With GGA-PBEsol, we obtain for alpha-quartz SiO2 (P3121) (-1.2% biaxial strain in the (0001) plane) a unit-cell edge length a of 4.899 Å, a c-axis lattice parameter of 5.465 Å, a mass density of 2.635 g/cm^3, an average distance from each atom to its closest neighbor of 1.620 Å, a minimum distance from Si to its nearest neighbors of 1.620 Å and a longest Si–neighbour distance in the first coordination sphere of 1.625 Å. When unstrained SiO2 (α-quartz, P3121) is measured, a = 4.91, c = 5.371 Å (natural mineral, XRD Rietveld) and the density is 2.648 g/cm³.
Calculations on trinickel silicide (Pm3̄m) with GGA-PBEsol yield a unit-cell edge length a of 3.461 Å, a mass density of 8.177 g/cm^3 and an average distance from each atom to its closest neighbor of 2.447 Å. In the lab, Ni3Si (Pm-3m) shows a = 3.5 Å (L1_2) and a density of 7.857 g/cm³ (X-ray).